thermal ALD of RuAl on Al-terminated RuAl(100) from Ru(Me-amd)2(CO)2, then Al(CH3)3, then H2, doses: 10 Pa for 2 s then 100 Pa for 10 s then 100 Pa for 10 s, with 5 s purges, Me-amd: N,N'-dimethylacetamidinate by a mean-field microkinetic model on RPBE//rev-vdW-DF2 (worse than guessing on published processes) (remark: this model missed its lab check; depends on steps whose barriers are unknown; growth from the precursor alone may be false; the precursor already loosens a ligand as it lands; the model has no sink for the precursor's carbon, so any that stays limits growth; no growth of RuAl; that may be false, as this functional puts deposition too far uphill; the co-reactant alone keeps depositing its own metal; not yet steady) -> net areal density of Al atoms added per cycle at 400 °C 0.12 atoms/nm², net areal density of Ru atoms added per cycle at 400 °C 0.00 atoms/nm²
thermal atomic layer deposition of Al3Ti from TiCl4 followed by Al(CH3)3 on the Al-terminated Al3Ti(110) surface, doses: 10 Pa for 2 s then 100 Pa for 10 s, with 5 s purges by a mean-field microkinetic model on optB88-vdW//rev-vdW-DF2 (worse than guessing on published processes) (remark: this model missed its lab check; saturation is unsure, as dense layers rebuild the surface; the cycles deposit an excess of the co-reactant's metal, with solid C favoured; the co-reactant alone keeps depositing its own metal) -> net areal density of Al atoms added per cycle at 400 °C 2.9 atoms/nm², net areal density of Ti atoms added per cycle at 400 °C 0.00 atoms/nm²